Computed values

S-site Sb in lanthanum copper oxysulfide in #129 (1 in 8) was studied in PET-OMat-S (machine-learned potential), where its substitution energy equals 2.07 eV.
A neutral N vacancy (site 2 of 2) in beta-silicon nitride (28-atom cell) was studied in PBEsol, where its net spin moment of the cell equals 1 μB and its largest spin moment on one atom equals 0.049 μB.
TeSe3 in #229 was studied in PBEsol (remark: doubtful: the cell and its end members may not have kept one structure), where its energy of mixing from Te and Se in the Pm-3m structure equals 7.646 meV/atom.
Within MACE-MPA-0+D3(BJ) (machine-learned potential), Si-site Ga in 3C-silicon carbide in #216 (1 in 27) is found to have a substitution energy of 1.62 eV.
SnO2 in P42/nmc was studied in PBE, where its highest zone-centre vibration of the computed cell equals 682.3 cm⁻¹.
The (110) surface of Pt3NiS4 in Pmmm (9.0 Å film) was studied in PBE, where its ionization potential equals 5.41 eV.
A (110) slab of face-centered cubic platinum (20.8 Å film) was studied in LDA, where its density of states within about 0.2 eV of the Fermi level equals 1.788 states/eV per atom.
Within mBJ, Sn-site Ge in Mg3ZnSn2O8 in #166 (1 in 4) is found to have a theoretical widest gap near the Fermi level of 3.025 eV and a theoretical gap between filled and empty levels of 3.025 eV.
Within PBEsol, a neutral Mg-on-Lu antisite in MgLuIn3Ga3 in P-4m2 (32-atom cell) is found to have a mean outward shift of the defect site's first shell of neighbours of -0.032 Å and a largest shift of a host atom of 0.056 Å.
Within optB88-vdW, a (100) slab of CsScF4 in #119 (4.1 Å film) is found to have a theoretical band gap of 5.98 eV.
Within rVV10, SnGeSSe in #6 is found to have a hole mass (harmonic mean over directions) of 0.655 m_e.
A neutral Co vacancy in CoNiCu in #107 (27-atom cell, from the pure elements) was studied in PET-OMat-S (machine-learned potential), where its formation energy equals 1.35 eV.